Simulation summary

r2SCAN+rVV10 run on hydroxylated monoclinic HfO2(-111), with 2.3 terminal OH and 2.3 bridging OH per nm², reaction O-H* + AlEt3 → O-AlEt2* + C2H6 (first ligand exchange), 1.31 nm² cell (remark: other bonds change too) finished: d(Al-O) of the new bond, product = 1.79 Å
r2SCAN+rVV10 run on amorphous InGaZnO4 with 6.9 OH per nm², reaction O-H* + AlMe3 → O-AlMe2* + CH4 (first ligand exchange), 1.16 nm² cell (remark: one patch of a glass that a learned potential made) finished: d(Al-O) of the new bond, product = 1.82 Å
r2SCAN+rVV10 run on hydroxylated α-Al2O3 substrate, (0001) face, bridging OH site density 15.3 nm⁻², reaction O-AlMe2* + O3 → O-AlMe(OOOMe)* (oxidant's insertion; following O-H* + AlMe3 → O-AlMe2* + CH4; the grafted Al is bonded to one O and one OH of the surface), surface cell area 1.37 nm² finished: d(Al-O) of the new bond, product = 1.82 Å, d(C-O) of the new bond, product = 1.42 Å
r2SCAN+rVV10 run on α-cristobalite SiO2(101) with 4.9 single silanols per nm², reaction O-AlMe2* + OH → O-AlMe(OH)* + Me (ligand's substitution by a radical; following O-H* + AlMe3 → O-AlMe2* + CH4; the grafted Al is bonded to one O and one OH of the surface), 1.63 nm² cell finished: d(Al–O) of the new bond in the product = 1.75 Å